According to transition-state theory on r2SCAN+rVV10, the reaction Ru(tmm)(CO)3 → Ru(tmm)(CO)2* + CO (Ru(tmm)(CO)3 = tricarbonyl(trimethylenemethane)ruthenium) at a full inhibitor layer of tris(dimethylamino)(methyl)silane (bound by SiMe(NMe2)3 + H* → SiC5H15N2* + C2H7N; 1.4 per nm²) on amorphous SiO₂ surface with an OH density of 4.1 nm⁻² (1.45 nm² supercell, gas pressure 10 Pa) (remark: not checked against measurements; one patch of a glass that a learned potential made; the slab has a lower form; with estimated vibrations) has an Arrhenius activation energy Ea with the adsorbed state as initial state, T = 250 °C of 1.85 eV, a log10 of the pre-exponential factor for the reaction from the adsorbed state in s⁻¹ at 250 °C of 11.9, a log10 of the rate constant from the adsorbed state in s⁻¹ at 250 °C of -5.9, a decadic logarithm of the reverse reaction rate constant, k in s⁻¹, at 250 °C of 11.7 and a lg of the reactive collision probability at the surface at 250 °C of -18.4.
According to transition-state theory on rev-vdW-DF2//r2SCAN+rVV10, the reaction HfCp(NMe2)3 → C11H22HfN3* + H* (by C-H scission; HfCp(NMe2)3 = (cyclopentadienyl)tris(dimethylamido)hafnium) at a full inhibitor layer of benzenethiol (bound by PhSH → C6H5* + S* + ½ H2; 2.0 per nm²) on bare W(110) (1.48 nm² cell, gas at 10 Pa) (remark: not checked against measurements; with estimated vibrations) has an Arrhenius activation energy Ea with the adsorbed state as initial state, T = 250 °C of 0.51 eV, a log10 of the rate constant from the adsorbed state in s⁻¹ at 250 °C of 3.3 and a lg of the reactive collision probability at the surface at 250 °C of -8.3.
According to transition-state theory on HSE06-D3(BJ)//r2SCAN+rVV10, the reaction NH2* + PhSH → SPh* + NH3 (PhSH = benzenethiol) on amorphous Si₃N₄ with surface densities of 4.3 NH₂ and 4.3 NH per nm² (1.16 nm² supercell, gas pressure 10 Pa) (remark: r2SCAN+rVV10 missed its lab check on sticking probabilities; a lower path may exist; its edge-sharing tetrahedra may be unusually reactive; one patch of a glass that a learned potential made; the slab has a lower form) has an Arrhenius activation energy Ea with the adsorbed state as initial state, T = 250 °C of 1.06 eV, a log10 of the rate constant from the adsorbed state in s⁻¹ at 250 °C of 1.8, a decadic logarithm of the reverse reaction rate constant, k in s⁻¹, at 250 °C of 5.8 and a lg of the reactive collision probability at the surface at 250 °C of -7.1.
At the transition-state theory on ωB97M-V//r2SCAN+rVV10 level, the reaction N-H* + hexyne → N-(hexyne·H)* (hexyne = 3-hexyne) on (3 NH₂ + 1 NH₃) per 4 top Al atoms on AlN(0001) (1.00 nm² supercell, gas pressure 10 Pa) (remark: r2SCAN+rVV10 missed its lab check on sticking probabilities; a higher saddle may lie on the way; a lower path may exist; the polar slab has an unscreened field) shows an Arrhenius activation energy Ea with the adsorbed state as initial state, T = 250 °C of 2.16 eV, a log10 of the rate constant from the adsorbed state in s⁻¹ at 250 °C of -9.5, a decadic logarithm of the reverse reaction rate constant, k in s⁻¹, at 250 °C of -5.0 and a log10 of the site-normalised forward rate (s⁻¹) at 250 °C, reverse step neglected of -17.1.
According to transition-state theory on optB88-vdW//r2SCAN+rVV10, the reaction Si-H* + Ru(C6H6)(chd) → Si-Ru(C6H6)(chd·H)* (Ru(C6H6)(chd) = (benzene)(1,3-cyclohexadiene)ruthenium) on Si(100)-(2×1):H with one H per dimer atom (1.18 nm² supercell, gas pressure 10 Pa) (remark: r2SCAN+rVV10 missed its lab check on sticking probabilities; a lower path may exist; with estimated vibrations) has an Arrhenius activation energy Ea with the adsorbed state as initial state, T = 250 °C of 1.43 eV, a log10 of the rate constant from the adsorbed state in s⁻¹ at 250 °C of -1.4, a decadic logarithm of the reverse reaction rate constant, k in s⁻¹, at 250 °C of 1.2 and a log10 of the site-normalised forward rate (s⁻¹) at 250 °C, reverse step neglected of -8.4.
At the transition-state theory on ωB97M-V//r2SCAN+rVV10 level, the reaction F* + HfCl4 → Cl* + HfFCl3 on Al₂O₃ (amorphous, 7.2 surface F per nm²) (1.11 nm² supercell, gas pressure 10 Pa) (remark: r2SCAN+rVV10 missed its lab check on sticking probabilities; a higher saddle may lie on the way; a lower path may exist; includes a rearrangement of the surface; one patch of a glass that a learned potential made; other bonds change too; the saddle may be that of another motion; the slab has a lower form; with estimated vibrations) shows an Arrhenius activation energy Ea with the adsorbed state as initial state, T = 250 °C of 1.00 eV and a log10 of the rate constant from the adsorbed state in s⁻¹ at 250 °C of 3.3.
According to transition-state theory on optB88-vdW//r2SCAN+rVV10, the reaction RuO4 → RuO3* + O* at a full inhibitor layer of aniline (bound by aniline → C6H6N* + ½ H2; 5.4 per nm²), less one molecule per cell, on Cu(111) (clean surface) (1.48 nm² supercell, gas pressure 10 Pa) (remark: not checked against measurements; from a constrained structure, not a true saddle; the adsorbed precursor is ionized, so this holds only at about one per cell; the rate leaves out the wait in a deeper state, so may be far too fast; the top may be a constrained point on the way into the layer; with estimated vibrations) has an Arrhenius activation energy Ea with the adsorbed state as initial state, T = 250 °C of 1.13 eV and a log10 of the rate constant from the adsorbed state in s⁻¹ at 250 °C of 1.1.
According to transition-state theory on rev-vdW-DF2//r2SCAN+rVV10, the reaction [C4H10O3Si]H* + Ru(EtCp)2 → [C4H10O3Si]Ru(EtCp)* + EtCpH (Ru(EtCp)2 = bis(ethylcyclopentadienyl)ruthenium) at a full inhibitor layer of butyltrihydroxysilane (bound by Si(nBu)(OH)3 → SiC4H11O3* + ½ H2; 5.6 per nm²) on clean (100) surface of TiN (1.78 nm² supercell, gas pressure 10 Pa) (remark: not checked against measurements; from a constrained structure, not a true saddle; its electronic state is in doubt; with estimated vibrations) has an Arrhenius activation energy Ea with the adsorbed state as initial state, T = 250 °C of 8.76 eV and a log10 of the rate constant from the adsorbed state in s⁻¹ at 250 °C of -70.9.
At the transition-state theory on r2SCAN+rVV10 level, the reaction O-H* + Ru(EtCp)(NC4H4) → O-Ru(EtCp)* + pyrrole (Ru(EtCp)(NC4H4) = (ethylcyclopentadienyl)(pyrrolyl)ruthenium) on amorphous HfO₂ surface with an OH density of 6.7 nm⁻² (1.19 nm² supercell, gas pressure 10 Pa) (remark: this method missed its lab check on sticking probabilities; one patch of a glass that a learned potential made) shows an Arrhenius activation energy Ea with the adsorbed state as initial state, T = 250 °C of 1.69 eV, a log10 of the pre-exponential factor for the reaction from the adsorbed state in s⁻¹ at 250 °C of 12.4, a log10 of the rate constant from the adsorbed state in s⁻¹ at 250 °C of -3.9, a decadic logarithm of the reverse reaction rate constant, k in s⁻¹, at 250 °C of 12.3 and a lg of the reactive collision probability at the surface at 250 °C of -6.3.
According to transition-state theory on r2SCAN+rVV10, the reaction Ru(tmm)(CO)3 → Ru(tmm)(CO)2* + CO (Ru(tmm)(CO)3 = tricarbonyl(trimethylenemethane)ruthenium) at a full inhibitor layer of butanethiol (bound by BuSH + OH* → C4H9S* + H2O; 3.1 per nm²) on amorphous Ta₂O₅ surface with an OH density of 4.7 nm⁻² (1.27 nm² supercell, gas pressure 10 Pa) (remark: not checked against measurements; from a constrained structure, not a true saddle; one patch of a glass that a learned potential made; the slab has a lower form; with estimated vibrations) has an Arrhenius activation energy Ea with the adsorbed state as initial state, T = 250 °C of 1.74 eV, a log10 of the pre-exponential factor for the reaction from the adsorbed state in s⁻¹ at 250 °C of 12.8, a log10 of the rate constant from the adsorbed state in s⁻¹ at 250 °C of -3.9, a decadic logarithm of the reverse reaction rate constant, k in s⁻¹, at 250 °C of 12.0 and a lg of the reactive collision probability at the surface at 250 °C of -15.9.
At the transition-state theory on r2SCAN+rVV10 level, the reaction Ru(tmm)(CO)3 → Ru(tmm)(CO)2* + CO (Ru(tmm)(CO)3 = tricarbonyl(trimethylenemethane)ruthenium) at a full inhibitor layer of trimethoxy(propyl)silane (bound by Si(nPr)(OMe)3 + H* → SiC5H13O2* + CH4O; 2.3 per nm²), less one molecule per cell, on hydroxylated m-ZrO₂(1̄11) slab carrying 4.5 bridging OH per nm² (1.33 nm² supercell, gas pressure 10 Pa) (remark: not checked against measurements; with estimated vibrations) shows an Arrhenius activation energy Ea with the adsorbed state as initial state, T = 250 °C of 1.98 eV, a log10 of the pre-exponential factor for the reaction from the adsorbed state in s⁻¹ at 250 °C of 13.1, a log10 of the rate constant from the adsorbed state in s⁻¹ at 250 °C of -6.0 and a lg of the reactive collision probability at the surface at 250 °C of -12.8.
According to transition-state theory on rev-vdW-DF2//r2SCAN+rVV10, the reaction Ru(tmm)(CO)3 → Ru(tmm)(CO)2* + CO (Ru(tmm)(CO)3 = tricarbonyl(trimethylenemethane)ruthenium) on 4H-SiC(0001) slab with every top-layer silicon atom terminated by one OH group (0.98 nm² supercell, gas pressure 10 Pa) (remark: this method missed its lab check on sticking probabilities; a higher saddle may lie on the way; on the hexagonally stacked one of this polytype's two terraces) has an Arrhenius activation energy Ea with the adsorbed state as initial state, T = 250 °C of 1.86 eV, a log10 of the rate constant from the adsorbed state in s⁻¹ at 250 °C of -4.7 and a lg of the reactive collision probability at the surface at 250 °C of -19.0.
At the transition-state theory on rev-vdW-DF2//r2SCAN+rVV10 level, the reaction Hf(NMe2)4 → C8H23HfN4* + H* (by C-H scission; Hf(NMe2)4 = tetrakis(dimethylamido)hafnium) at a full inhibitor layer of methoxytrimethylsilane (bound by SiMe3(OMe) → SiC4H11O* + ½ H2; 2.5 per nm²) on Ru(0001) (clean surface) (1.57 nm² supercell, gas pressure 10 Pa) (remark: not checked against measurements; with estimated vibrations) shows an Arrhenius activation energy Ea with the adsorbed state as initial state, T = 250 °C of 0.87 eV, a log10 of the rate constant from the adsorbed state in s⁻¹ at 250 °C of 0.3, a decadic logarithm of the reverse reaction rate constant, k in s⁻¹, at 250 °C of 8.2 and a lg of the reactive collision probability at the surface at 250 °C of -14.1.
According to transition-state theory on rev-vdW-DF2//r2SCAN+rVV10, the reaction OH* + Hacac → acac* + H2O (Hacac = acetylacetone (enol)) on native cobalt oxide, modelled as wurtzite CoO(0001) with 5.7 bridging OH/nm² (1.40 nm² supercell, gas pressure 10 Pa) (remark: this method missed its lab check on sticking probabilities; this method nearly closes the oxide's gap) has an Arrhenius activation energy Ea with the adsorbed state as initial state, T = 250 °C of 0.17 eV, a log10 of the rate constant from the adsorbed state in s⁻¹ at 250 °C of 11.0, a decadic logarithm of the reverse reaction rate constant, k in s⁻¹, at 250 °C of 5.3 and a lg of the reactive collision probability at the surface at 250 °C of -2.0.
According to transition-state theory on optB88-vdW//r2SCAN+rVV10, the reaction Hf(NMe2)4 → C8H23HfN4* + H* (by C-H scission; Hf(NMe2)4 = tetrakis(dimethylamido)hafnium) at a full inhibitor layer of ethanol (bound by EtOH → C2H5O* + ½ H2; 5.4 per nm²), less one molecule per cell, on Co(0001) (clean surface) (1.47 nm² supercell, gas pressure 10 Pa) (remark: not checked against measurements; the reference layer relaxed to a lower form; with estimated vibrations) has an Arrhenius activation energy Ea with the adsorbed state as initial state, T = 250 °C of 1.33 eV, a log10 of the rate constant from the adsorbed state in s⁻¹ at 250 °C of -2.9, a decadic logarithm of the reverse reaction rate constant, k in s⁻¹, at 250 °C of 7.9 and a lg of the reactive collision probability at the surface at 250 °C of -15.1.
According to transition-state theory on rev-vdW-DF2//r2SCAN+rVV10, the reaction SiH2Cl2 → SiH2Cl* + Cl* on buckled-dimer p(2×2) phase of the clean (100) face of germanium (1.28 nm² supercell, gas pressure 10 Pa) (remark: this method missed its lab check on sticking probabilities; a lower path may exist) has an Arrhenius activation energy Ea with the adsorbed state as initial state, T = 250 °C of 0.31 eV, a log10 of the rate constant from the adsorbed state in s⁻¹ at 250 °C of 8.9, a decadic logarithm of the reverse reaction rate constant, k in s⁻¹, at 250 °C of 1.7 and a log10 of the site-normalised forward rate (s⁻¹) at 250 °C, reverse step neglected of 0.2.